First-principles data

* amorphous multicomponent oxide with In, Ga and Zn cations in a mole ratio of 1:2:1, O atom (bonded to 1 In and 2 Ga; 2.64 Å from the defect) at interstitial H (charge +1; as a hydroxyl; nearest metals Ga at 2.4 Å, Ga at 2.4 Å, Zn at 2.4 Å, Ga at 2.7 Å and Zn at 2.9 Å): r2SCAN meta-GGA (remark: not checked against measurements; a learned potential made the glass; without the cell's charged background, about 0.2 eV higher per unit of positive charge; with the core hole its sign may differ) initial-state ΔBE(O 1s) vs. the O mean in the defect-free film 0.31 eV, O 1s binding energy shift without final-state effects, relative to the same atom in the absence of the defect -0.02 eV
* amorphous multicomponent oxide with In, Ga and Zn cations in a mole ratio of 2:3:1, O atom (bonded to 2 In and 1 Ga; 3.27 Å from the defect) at interstitial H (charge +1; as a hydroxyl; nearest metals Ga at 2.4 Å, Ga at 2.5 Å, Ga at 2.8 Å, Ga at 2.8 Å and In at 3.2 Å): r2SCAN meta-GGA (remark: not checked against measurements; a learned potential made the glass; without the cell's charged background, about 0.2 eV higher per unit of positive charge; with the core hole its sign may differ) initial-state ΔBE(O 1s) vs. the O mean in the defect-free film 0.07 eV, O 1s binding energy shift without final-state effects, relative to the same atom in the absence of the defect 0.22 eV
* amorphous In-Ga-Zn oxide (In:Ga:Zn = 3:1:2), O atom (bonded to 3 In; 2.47 Å from the defect) at interstitial H (charge -1; as a hydroxyl; nearest metals Ga at 2.3 Å, In at 2.7 Å, In at 2.7 Å, Zn at 3.1 Å and In at 3.2 Å): r2SCAN meta-GGA (remark: not checked against measurements; a learned potential made the glass; metals trap two of the electrons, and in HSE06 such forms are almost never as stable as charge +1; includes a lasting rearrangement of the glass; without the cell's charged background, about 0.2 eV higher per unit of positive charge; with the core hole its sign may differ) initial-state ΔBE(O 1s) vs. the O mean in the defect-free film -0.85 eV, O 1s binding energy shift without final-state effects, relative to the same atom in the absence of the defect -0.15 eV
* amorphous multicomponent oxide with In, Ga and Zn cations in a mole ratio of 3:1:1, O atom (bonded to 1 In, 1 Ga and 1 Zn; to 1 In and 2 Ga without the defect; 2.32 Å from the defect) at an O vacancy (charge +2; the missing O was bonded to 2 In, 1 Ga and 1 Zn; nearest metals Zn at 2.1 Å, In at 2.5 Å, In at 2.5 Å, Ga at 2.7 Å and In at 3.5 Å): r2SCAN meta-GGA (remark: not checked against measurements; a learned potential made the glass; includes a lasting rearrangement of the glass; without the cell's charged background, about 0.2 eV higher per unit of positive charge; with the core hole its sign may differ) initial-state ΔBE(O 1s) vs. the O mean in the defect-free film -0.45 eV, O 1s binding energy shift without final-state effects, relative to the same atom in the absence of the defect -0.63 eV